DFT results

LaCdTiNbO7 in Imma; PBEsol; calculated minimum direct energy gap: 2.91 eV
W5ReSi(001) surface in P4/nmm, slab: large; r2SCAN; r2SCAN Ead(H2O): -0.54 eV
Ba2CuInO3Te in P4/nmm; the study of doping limits (r2SCAN, against HSE06's band edges); Fermi-level limit for hole doping, measured upward from the top of the valence band: -0.65 eV; n-type doping limit below the conduction band minimum: 0.35 eV
NdBCS in Cmce; r2SCAN; enthalpy of formation: -1.21 eV per atom
MgIn7V7O28(SO4) in P1; r2SCANh; calculated density: 4.53 g/cc; decomposition energy (negative if stable): 18 meV/atom
Ca27SnC27Se8 in P-6m2; B3LYP; calculated energy gap: 1.13 eV
Sn(BF4)2 in C2/m, (110) surface; r2SCAN+rVV10 (remark: about 0.3 eV less on a face of like energy; the crystal distorts in a learned potential); electron affinity χ from a semilocal functional: 3.76 eV; semilocal IP: 9.09 eV
Mg3BiN in P63/mmc; r2SCAN; enthalpy of formation: -0.62 eV per atom
Ba16O15(O2) in I4/mmm; r2SCAN; calculated density: 5.92 g/cc; decomposition energy (negative if stable): 10 meV/atom; cohesive energy per atom: 5.14 eV per atom
ThRu in Cmcm; r2SCAN; Wulff-shape surface energy Σγ_hkl A_hkl/ΣA_hkl: 1.23 J m-2; fraction of the Wulff shape covered by the predominant {hkl} family: 34 %; flatness of the Wulff polyhedron: 1.31; elongation of the equilibrium morphology: 1.05; equilibrium morphology sphericity: 0.91; ΔEf (5 nm particle): -0.314 eV per atom
KSc21Te32 in P2/m; HSE06; calculated energy gap: 0.93 eV
Na4CaMgPd4 in Cmmm; r2SCAN; enthalpy of formation: -0.28 eV per atom
MoB4 in R-3m; r2SCAN; calculated density: 5.60 g/cc; decomposition energy (negative if stable): 49 meV/atom; cohesive energy per atom: 6.28 eV per atom; D(EF): 0.16 per eV per atom; vs experimental value: MoB4 (hexagonal): density 6.18 g/cm³ (theoretical density)
CaAl2S4 in Pnma; r2SCAN; G: 29 GPa; Young's modulus E: 76 GPa
Y2AlO4I in Pbcm; HSE06; calculated energy gap: 5.00 eV
Hf3Ge2Nb2N4 in P-6m2; r2SCAN; magnetic moment: 0.00 μB/atom